DFT results

r2SCAN predicts that a neutral Y vacancy defect (Vac_Y) (20-fold site) in Y3Fe8Ni in #166 (36-atom host supercell, chemical potentials taken from the elemental phases) has a formation energy of 3.83 eV.

HSE06 predicts that a neutral Ca-on-Ga antisite (site 2 of 3) in Ca2Cu3ZnGa4 in P-4m2 (30-atom cell, from the pure elements) (remark: doubtful: it includes the strain energy of another functional's geometry) has a formation energy of 1.39 eV.

r2SCAN predicts that neutral Al on the Zn site (Al_Zn) in ordered ZnIn0.5Al1.5O4 in #166 (28-atom host supercell, chemical potentials taken from the elemental phases) has a formation energy of -0.74 eV.

MS-PBEl gives a neutral Ag vacancy defect (Vac_Ag) in ScZrIrAg in #216 (32-atom host supercell, chemical potentials taken from the elemental phases) (remark: doubtful: it includes the strain energy of another functional's geometry) a formation energy of 0.45 eV.

r2SCAN gives a neutral Hf vacancy defect (Vac_Hf) (4-fold site) in Hf5IrGa2 in #69 (32-atom host supercell, chemical potentials taken from the elemental phases) a formation energy of 2.01 eV.

r2SCAN+D3(BJ) predicts that neutral As on the Ga site (As_Ga) (site 2 of 3) in ordered Ga0.375Al0.625As in #6 (64-atom host supercell, chemical potentials taken from the elemental phases) (remark: doubtful: it includes the strain energy of another functional's geometry) has a formation energy of 2.38 eV.

r2SCAN+D3(BJ) predicts that a neutral Ca vacancy defect (Vac_Ca) in CaAu3Al7 in #167 (44-atom host supercell, chemical potentials taken from the elemental phases) (remark: doubtful: it includes the strain energy of another functional's geometry) has a formation energy of 3.43 eV.

r2SCAN gives a neutral Zr vacancy defect (Vac_Zr) (site 2 of 2) in Zr3In in #139 (zirconium-rich, 36 atoms/cell) a formation energy of 2.14 eV.